formula	symmetry	case	functional	remark	result	observed
NbMoS4	P-6m2	Ta substituting for Nb, 1 in 4	PBE+D3(BJ)	-	energy of substitution 0.0 eV	-
bütschliite K2CaC2O6	-	V_K⁰, 33-atom cell	DFT-LDA	doubtful: the moment doesn't fit the electron count, so bands are partly filled on this k-mesh	total magnetic moment per cell 0.778 μ_B; largest atomic spin magnetic moment 0.075 μ_B	-
TaNbC2	#164	(10-10) surface, 10.8 Å film	r2SCAN+SOC	doubtful: it includes the strain energy of another functional's geometry	specific surface energy 2.2 J m-2	-
CoAg3	#221	-	GGA-PBE	not the ground state	density 9.640 g/cm3; average nearest-neighbor distance 2.856 angstrom; lattice parameter a 4.039 angstrom; average distance d_avg from Ag to the 12 nearest atoms 2.856 angstrom; average distance d_avg from Co to the 12 nearest atoms 2.856 angstrom	-
rutile-type RuO2	-	(100) surface, 8.9 Å film	GGA-PBEsol	-	E_vac − EF 5.6 eV	RuO2 (P42/mnm): work function = 4.95 eV (uniformly oxidised above 600 C)
TiHfCN	#160	Pb_Hf, 1 in 7	r²SCAN	-	electronic density of states near the Fermi level (within about 0.4 eV) 0.298 states/eV per atom	-
B1 CaSe	-	P_Se, 1 in 16	GGA-PBE	-	lattice parameter a 5.958 angstrom; mean dopant–neighbour distance over the 6 closest atoms 2.939 angstrom; volume change per atom -0.298 %	-
GeO2	-	(001) film, about 9 Å thick, with Te for the outermost O	rev-vdW-DF2	-	electronic density of states near the Fermi level (within about 0.2 eV) 0.375 states/eV per atom	-
Ge7Si	P3m1	In substituting for Ge (site 2 of 7), 1 in 28	GGA-PBEsol	-	lattice parameter a 3.998 angstrom; lattice constant c 13.19 angstrom; mean dopant–neighbour distance over the 4 closest atoms 2.554 angstrom; volume change per atom 1.308 %	-
L10 NiFe	-	(110) surface, 8.7 Å film	GGA-PBE	-	magnetic moment per atom 1.7 μB/atom	-
Cd2GeSiO6	#146	-	SevenNet-0+D3(BJ) (machine-learned potential)	-	shear modulus (VRH average) 50.89 GPa; E_Hill 138.4 GPa; elastic modulus C11 297.8 GPa; elastic modulus C12 143.0 GPa; elastic modulus C13 98.35 GPa; elastic modulus C33 230.5 GPa	-
6H-ZnS	-	V_S⁰ (site 2 of 3), 36-atom cell	GGA-PBE	-	mean outward displacement of first-shell atoms from the defect site -0.155 angstrom; maximum atomic displacement in the host lattice 0.775 angstrom	-
δ′-NbN	P63/mmc	-	GGA-PBEsol	-	electronic density of states near the Fermi level (within about 0.2 eV) 0.310 states/eV per atom; mean magnitude of the group velocity on the Fermi surface 4.188 10⁵ m/s	-
Hf3TiC4	R-3m	neutral Hf vacancy (site 2 of 2), 32-atom cell	GGA-PBE	-	electronic density of states near the Fermi level (within about 0.4 eV) 0.286 states/eV per atom	-
Au2In2SnSb	#25	-	GGA-PBEsol	-	lattice parameter a 4.666 angstrom; b 4.692 angstrom; lattice constant c 13.35 angstrom	-
Hf2Ti5N7	C2/m	-	GFN1-xTB (tight binding)	-	shear modulus (VRH average) 111.7 GPa; E_Hill 286.0 GPa; Poisson's ratio (Hill) 0.281	-